crystal; space group; theory; result
Na2Cu2TeO6; C2/m; r2SCAN+U; "shortest Te–O bond length 1.92 Å; shortest Cu–O bond length 1.98 Å; shortest Na–O bond length 2.30 Å"
BiScSe; P4/nmm; r2SCAN+rVV10; V/N 25.2 Å³ per atom
Li4Sc3SbS8; R-3m; r2SCAN shifted to the HSE06 gap; "static refractive index n(0) 2.66; high-frequency dielectric constant 7.05; real part of the complex refractive index at 589 nm 2.92; Δn (long-wavelength limit) 0.250; optical birefringence at 589 nm 0.406; threshold energy for direct absorption of 1 per micrometer 2.78 eV"
Dy2OS2; Pnma; r²SCAN; "principal EFG component V_zz at the O site -0.76 ×10²¹ V/m²; quadrupole asymmetry parameter for oxygen 0.41; O NQCC (absolute value) 0.472 MHz; highest ν_NQR(O) 0.137 MHz"
KCdZnF6; P312; r²SCAN; "Cd-4d N(E_F) per eV per Cd atom 0.26; Zn-3d N(E_F) per eV per Zn atom 1.31; F-2p N(E_F) per eV per F atom 0.72"
Ni2FeTaO6; R3; r2SCAN+U; E_f -2.03 eV/atom
Co5Ir; Pmmn; r²SCAN; "⟨q_Bader⟩(Co) 0.17 e; ⟨q_Bader⟩(Ir) -0.85 e"
La3GeSb; Cmcm; r2SCAN+rVV10; bulk modulus (K) 45.4 GPa
C14H5AsO5S2W; P-1; r2SCAN+rVV10; V/N 13.7 Å³ per atom
LiFeN; Pnma; r²SCAN; calculated electronic band gap 0.41 eV
NbAl; P21/m; r²SCAN; "reflection dip wavelength λ_dip 520 nm; reflectivity at the dip 50 %"
TiCoZnAl; F-43m; r²SCAN; "C11 184 GPa; C12 117 GPa; C44 110 GPa"
BaMnTeO6; P312; r2SCAN+U; largest on-site spin moment (sphere-integrated) 2.63 Bohr magnetons
Li3Fe2(PO4)3; P21/c; r2SCAN+U shifted to the HSE06 gap; "static refractive index n(0) 1.72; high-frequency dielectric constant 2.95; real part of the complex refractive index at 589 nm 1.76; Δn (long-wavelength limit) 0.014; optical birefringence at 589 nm 0.016; Abbe number V_d 23"
Ba2PdCu3Ge4; P-4m2; r²SCAN; E_f -0.39 eV/atom
C11H17NO5; P21; r2SCAN+rVV10 shifted to the HSE06 gap; "static refractive index n(0) 1.56; high-frequency dielectric constant 2.43; real part of the complex refractive index at 589 nm 1.57; Δn (long-wavelength limit) 0.039; optical birefringence at 589 nm 0.042; Abbe number V_d 66"